First-principles data

r²SCAN predicts that Rb2GeBr2I2 (I4/mmm) has a m_e* of 0.19 mₑ.
mBEEF predicts that B2CSe (I-42d) (on the lattice of B2CS) has a m_e* of 0.32 mₑ.